Calculations on SrLuIO₆ (space group P3̄1c) with r²SCAN yield an energy above the convex hull of 0.0 meV per atom, an E_coh per atom of 4.79 eV per atom, a mass per unit volume of 5.95 g/cm3 and a SOC-corrected formation energy of -2.067 eV per atom.

With r²SCAN, we obtain for CaPd₄In₈ (space group I4/mmm) a closest Pd–In contact distance of 2.81 angstrom and a closest Ca–In contact distance of 3.24 angstrom.

Calculations on RbKAgP (space group P2₁/m) with r²SCAN+rVV10 yield an energy above the convex hull of 2 meV per atom, an E_coh per atom of 2.54 eV per atom and a mass per unit volume of 3.78 g/cm3.

Calculations on C₆H₄AgN₃O₃ (space group P1̄) with r²SCAN+rVV10 yield an Ag 4d electron count per atom (filled states) of 9.8, a centroid of the occupied Ag 4d PDOS (E_VBM = 0) of -1.77 eV, a C 2p electron count per atom (filled states) of 2.2, a centroid of the occupied C 2p PDOS (E_VBM = 0) of -5.89 eV, an O 2p electron count per atom (filled states) of 4.7 and a centroid of the occupied O 2p PDOS (E_VBM = 0) of -3.76 eV.